Computed values

r2SCAN+D3(BJ) gives an isolated sheet of HfSnPtSe6 (space group Cm) (N = 2 layers) an electron affinity (EA) of 4.84 eV.

hybrid DFT (HSE06) predicts that the (010) surface plane of In5N2P3 (space group Cm) (7.8-Å-thick slab) has an electron affinity (EA) of 4.12 eV.